DFT results

LaCuAl2Ga (space group I4mm), +3% biaxial strain in the (001) plane, other dimensions held by HSE06 -> calculated electronic band gap 0.00 eV
ReNiB2 (space group Amm2) by optB88-vdW+SOC -> electronic DOS in a window of about ±0.2 eV centered on the Fermi energy 0.320 states/eV per atom
AlVO4 (space group F-43m), at 3 GPa by HSE12s -> calculated direct gap E_g,dir 5.644 eV
CsB3S5 (space group P1) by r2SCAN -> enthalpy of formation -0.78 eV/atom